Computed values

r2SCAN meta-GGA run on Mn5Si3-type Si₃Zr₅ (P6₃/mcm), silicon-site lead, doped with 8.33% lead finished: D(E) averaged from about 0.4 eV below to about 0.4 eV above E_F = 0.499 states/eV per atom
HSE06 hybrid DFT run on Al₂Pd₃Y (P6₃/mmc), neutral carbon interstitial, 36-atom host supercell finished: D(E) averaged from about 0.4 eV below to about 0.4 eV above E_F = 0.349 states/eV per atom
DFT (PBEsol) run on EuLiPSe₄ (Ama2), phosphorus-site arsenic, doped with 25% arsenic finished: D(E) averaged from about 0.4 eV below to about 0.4 eV above E_F = 1.309 states/eV per atom, near-E_F spin polarization = 93.88 %, M_tot per cell = 27.45 μB, largest on-site spin moment = 6.748 μB
MS-B86bl run on OY₃ (P6₃22) finished: D(E) averaged from about 0.4 eV below to about 0.4 eV above E_F = 1.131 states/eV per atom
r2SCAN+rVV10 run on Co₄Ge₄NbW₃ (Pm) finished: D(E) averaged from about 0.4 eV below to about 0.4 eV above E_F = 0.634 states/eV per atom
r2SCAN meta-GGA run on PdRu₃Ti₈ (P4/mmm) finished: D(E) averaged from about 0.4 eV below to about 0.4 eV above E_F = 0.863 states/eV per atom
r2SCAN meta-GGA run on Al₂FeRh₃ (P4/mmm) finished: D(E) averaged from about 0.4 eV below to about 0.4 eV above E_F = 0.413 states/eV per atom, near-E_F spin polarization = -47.75 %, largest on-site spin moment = 3.381 μB
mBEEF run on AgCo₂Cu₂ (P3m1) finished: D(E) averaged from about 0.4 eV below to about 0.4 eV above E_F = 0.549 states/eV per atom, near-E_F spin polarization = -48.08 %, largest on-site spin moment = 1.923 μB
r2SCAN meta-GGA run on 312 MAX phase C₂SnZr₃ finished: D(E) averaged from about 0.4 eV below to about 0.4 eV above E_F = 0.263 states/eV per atom
AM05 run on Cu₂O₄Y (I4₁/a) (remark: doubtful: the run may have ended in a false, metastable or unconverged electronic or spin state) finished: D(E) averaged from about 0.4 eV below to about 0.4 eV above E_F = 0.474 states/eV per atom, largest on-site spin moment = 0.000 μB
r2SCAN meta-GGA run on Cu₃MnNiPd₄ (Fmm2) finished: D(E) averaged from about 0.4 eV below to about 0.4 eV above E_F = 0.532 states/eV per atom, near-E_F spin polarization = -32.09 %, largest on-site spin moment = 4.020 μB, alloy formation enthalpy from the I4/mmm parent compounds MnPd₄Cu₄ and MnPd₄Ni₄ = 11.99 meV/atom
OFR2 run on Ba4Pt8As3P (C222) finished: D(E) averaged from about 0.4 eV below to about 0.4 eV above E_F = 0.388 states/eV per atom, alloy formation enthalpy from the I41/amd parent compounds BaPt₂P and BaPt₂As = -3.756 meV/atom